Formula	Symmetry	Method	Total magnetic moment per atom [μ_B/atom]
monoclinic Ca$_2$TiSnO$_6$	P2$_1$/c	r2SCAN meta-GGA	0.00